First-principles data

Zn2Sc2O5 (P63/mmc); DFT (r2SCAN); ΔEf: -2.76 eV atom⁻¹